Computed values

Calculations on K4U3MoO12 (I4/mmm) with r2SCAN+U yield a main component Vzz of the EFG tensor at K of -0.74 ×10²¹ V/m², a K-site field-gradient asymmetry parameter of 0.10, an absolute value of the nuclear quadrupole coupling constant of potassium of 1.08 MHz, a highest nuclear quadrupole resonance frequency of potassium of 0.540 MHz, a main component Vzz of the EFG tensor at Mo of -3.23 ×10²¹ V/m² and a Mo-site field-gradient asymmetry parameter of 0.00.

With r2SCAN meta-GGA, we obtain for Ga2PdRh4Sc (P4/mmm) a ρλ product along the least favorable axis of 22.3 ×10⁻¹⁶ Ω m² and a spin polarization of the current of -7 %.

Calculations on Gd2Ag (I4/mmm) with r2SCAN meta-GGA yield a n(Gd 5d) per atom summed over filled states of 2.2, an EF-referenced center of mass of the occupied Gd 5d partial DOS of -1.49 eV, a n(Gd 4f) per atom summed over filled states of 7.0, an EF-referenced center of mass of the occupied Gd 4f partial DOS of -5.81 eV, a n(Ag 4d) per atom summed over filled states of 9.7 and an EF-referenced center of mass of the occupied Ag 4d partial DOS of -5.18 eV.

Calculations on Co3ZnCa8Si8O28 (P-4) with r2SCAN+U shifted to the HSE06 gap yield a refractive index in the long-wavelength limit of 1.69, an ε_inf of 2.85, a refractive index at 589 nm of 1.71, a static electronic birefringence of 0.001, an optical birefringence at 589 nm of 0.000 and an Abbe no. of 54.